- GaAlBP3 (P3m1): GGA-PBEsol (remark: without LO-TO splitting) highest zone-center phonon frequency 705 cm⁻¹
- ScMo5 (C2/m), 12 GPa: r²SCAN (remark: without LO-TO splitting) highest zone-center phonon frequency 317 cm⁻¹
- InAsO4 (I4_1/a): LDA (remark: without LO-TO splitting) highest zone-center phonon frequency 799 cm⁻¹
- CsCa4As3 (P4/mmm): r²SCAN (remark: without LO-TO splitting) highest zone-center phonon frequency 244 cm⁻¹
- ZnSi (R-3m), same cell size and shape as ZnAl: MACE-MPA-0 (machine-learned potential) (remark: without LO-TO splitting) highest zone-center phonon frequency 275 cm⁻¹
- ordered In0.5Ga0.5Te (I4/mcm): MACE-MPA-0 (machine-learned potential) (remark: without LO-TO splitting) highest zone-center phonon frequency 209 cm⁻¹
- Rb2ZrCl6 (R-3): rVV10 (remark: without LO-TO splitting) highest zone-center phonon frequency 322 cm⁻¹
- Sc3Zn2Al (P-3m1): GGA-PBEsol (remark: without LO-TO splitting) highest zone-center phonon frequency 323 cm⁻¹